compound	case	theory	remark	energy relative to bulk rutile (P42/mnm) and isolated H2O at 0 K [meV per cation]	parent-crystal energy referenced to the bulk P42/mnm rutile phase [meV per cation]
a free-standing (111) film of 4 cation layers cut from brookite (Pbca) TiO2	indexed on a 9.2 × 5.4 × 5.1 Å cell, with 4 H2O taken up on each face per 74 Å² cell	PBEsol on r2SCAN+rVV10 geometries	not checked against measurements; these methods wrongly put other TiO2 phases below rutile	-69.5	-41.9